{"compound": "IrPt2Al2", "space_group": "P-3m1", "system": "P = 10 GPa", "method": "vdW-DF3-opt1", "density of states within about 0.2 eV of the Fermi level [states/eV per atom]": 0.230}
{"compound": "Co2Ni3Ag", "space_group": "P4/mmm", "system": "biaxially strained by -0.75% in the (001) plane", "method": "EAM (force field)", "energy relative to the unstrained cell [meV/atom]": 0.535, "mean in-plane stress, positive in tension [GPa]": -0.929}